Computed values

Cu3NbSe3S (space group R3m), -1% (11-20) biaxial strain / DFT-PBE / mh* (harmonic average over directions): 0.630 m_0 / strain energy: 1.132 meV atom⁻¹ / average in-plane stress (tensile positive): -0.719 GPa
Si2C3 (space group I-4m2), -2.4% [001] uniaxial strain / DFT-r2SCAN (remark: doubtful) / mh* (harmonic average over directions): 0.656 m_0
TaVO5 (space group Pm), under 3 GPa / DFT-r2SCAN / mh* (harmonic average over directions): 1.783 m_0
SnSi3O8 (space group C2/m), shear strain of +1.5% between the [100] and [010] directions / DFT-PBE / mh* (harmonic average over directions): 1.360 m_0 / strain energy: 1.071 meV atom⁻¹ / τ: 2.517 GPa
BeZnSeTe (space group P3m1), +3% (0001) biaxial strain / RPBE / mh* (harmonic average over directions): 0.306 m_0 / strain energy: 12.76 meV atom⁻¹ / average in-plane stress (tensile positive): 2.773 GPa
GeSi5N8 (space group Pm) / AM05 / mh* (harmonic average over directions): 1.037 m_0
SiGe (space group Cm), shear strain of +1.5% between the [010] and [001] directions / GFN1-xTB (tight binding) (remark: doubtful: the gap is so narrow that the bands may be inverted) / mh* (harmonic average over directions): 0.183 m_0
Al2B3N3P2 (space group Cm), under 15 GPa / LAK / mh* (harmonic average over directions): 0.442 m_0
YScInN3 (space group I4mm), -2% (100) biaxial strain / rev-vdW-DF2 / mh* (harmonic average over directions): 0.402 m_0
Li2SnBr4Cl2 (space group I4/mmm) / DFT-PBEsol (remark: doubtful) / mh* (harmonic average over directions): 1.129 m_0
Hf3Zr3N4O6 (space group Cm), +1% [010] uniaxial strain / DFT-PBE (remark: doubtful) / mh* (harmonic average over directions): 1.505 m_0
Al2SeS, nanosheet, ε_biax = -2% in plane / DFT-PBE (remark: doubtful) / mh* (harmonic average over directions): 0.325 m_0
Ge3Si3N8 (space group C2), shear strain of +4.5% between the [010] and [001] directions / DFT-PBE (remark: doubtful) / mh* (harmonic average over directions): 1.266 m_0
Hf2ZrTiO8 (space group C222) / PBE+SOC (remark: doubtful) / mh* (harmonic average over directions): 3.066 m_0
Na3V6N11 (space group P4bm), -3% [100] uniaxial strain / DFT-r2SCAN / mh* (harmonic average over directions): 1.691 m_0 / strain energy: 2.927 meV atom⁻¹ / longitudinal stress in uniaxial tension (+) or compression (−): -2.189 GPa
K2SeOF4 (space group Cmcm) / DFT-PBE (remark: doubtful) / mh* (harmonic average over directions): 6.063 m_0
Sc4InN5 (space group R-3m), +1% (0001) biaxial strain / DFT-r2SCAN / mh* (harmonic average over directions): 0.555 m_0 / strain energy: 2.976 meV atom⁻¹ / average in-plane stress (tensile positive): 4.515 GPa
CaBaZr2O6 (space group P4mm) / DFT-PBE (remark: doubtful) / mh* (harmonic average over directions): 1.808 m_0
GaAl6N7 (space group R3m), +1.5% (0001) biaxial strain / DFT-PBEsol / mh* (harmonic average over directions): 0.749 m_0 / strain energy: 6.874 meV atom⁻¹ / average in-plane stress (tensile positive): 6.889 GPa
NBT (NaBiTi2O6) (space group P4mm), under 8 GPa / GLLB-SC / mh* (harmonic average over directions): 0.558 m_0
Ga7PAs6 (space group R3m) / PBE+D3(BJ) / mh* (harmonic average over directions): 0.071 m_0
sodium zinc fluoride (NaZnF3) (space group Pnma) / DFT-PBE (remark: doubtful) / mh* (harmonic average over directions): 1.588 m_0
MoSeS (space group P-3m1), +1.6% biaxial strain in the (0001) plane / r²SCAN+D3(BJ) / mh* (harmonic average over directions): 0.760 m_0 / strain energy: 7.314 meV atom⁻¹ / average in-plane stress (tensile positive): 3.904 GPa
BiSc3N4 (space group C2/m), fixed YSc3N4 cell / DFT-PBEsol / mh* (harmonic average over directions): 0.389 m_0